CaAu<sub>2</sub>SiSe<sub>4</sub> (space group I222, No. 23) by MACE-MPA-0 (machine-learned potential) (remark: without LO-TO splitting) → highest zone-center phonon frequency 377 cm⁻¹
TiNb<sub>2</sub>Mo<sub>3</sub> (space group Cmmm, No. 65), +0.75% biaxial strain in the (010) plane by r2SCAN → longest distance from Mo to its first shell of neighbours 2.790 Å, strain normal to the (010) plane -1.110 %
Mo<sub>3</sub>Se<sub>4</sub>Te<sub>2</sub> (space group P3m1, No. 156), at 3 GPa by HSE06+D3(BJ) → theoretical band gap 0.9 eV
C<sub>17</sub>H<sub>15</sub>NO<sub>4</sub> (space group P1, No. 1), -2% biaxial strain in the (001) plane by B3LYP → theoretical band gap 3.7 eV
La<sub>4</sub>ZnPdN<sub>4</sub> (space group Cmmm, No. 65) by r²SCAN-L → density of states within about 0.2 eV of the Fermi level 0.415 states/eV per atom
RbMgSb (space group P4/nmm) by HSE06 → lattice constant a 4.884 Å, lattice constant c 8.594 Å, density 3.750 g/cm³, mean distance to the nearest neighbour 3.195 Å
Fe<sub>2</sub>Si (diiron silicide) (space group P-3m1, No. 164) by r2SCAN → net magnetic moment 0.7 μB per atom
AgMg<sub>5</sub> (space group I4/mcm, No. 140), on the lattice of AgCd5 by PBEsol → mean distance to the nearest neighbour 2.800 Å, mean distance from the Mg site to its first shell of neighbours 3.003 Å
Ta3Nb2Fe (space group Cmmm), spins ferromagnetic by PBEsol → formation energy 0.0 eV per atom
Zr8Rh2FeNi (space group P4212) by PBEsol → volume 19 Å³ per atom
KInF<sub>3</sub> (space group R3, No. 146) by PBEsol → shear modulus (Hill average) 9.24 GPa, Young's modulus (Hill average) 24.98 GPa, elastic constant C11 54.61 GPa, elastic constant C12 34.09 GPa, elastic constant C13 23.35 GPa
LaAuO<sub>3</sub> (space group Pm-3m, No. 221) by SevenNet-l3i5 (machine-learned potential) → lowest optical phonon at the zone centre (negative if imaginary) -193.5 cm⁻¹
Sr<sub>2</sub>CaMgCu<sub>4</sub>Sb<sub>4</sub> (space group C2/m, No. 12) by r2SCAN → density of states within about 0.4 eV of the Fermi level 0.087 states/eV per atom
As<sub>2</sub>SSe<sub>2</sub> (space group C2/m, No. 12), at 1 GPa by r²SCAN+D3(BJ) → longest distance from S to its first shell of neighbours 2.533 Å, change in volume -4.042 %
SrMnF6 (space group P312) by WC (remark: doubtful) → hole mass (harmonic mean over directions) 6.296 m_e
KGaC<sub>2</sub>O<sub>6</sub> (space group R-3, No. 148) by r2SCAN → formation energy -1.8 eV per atom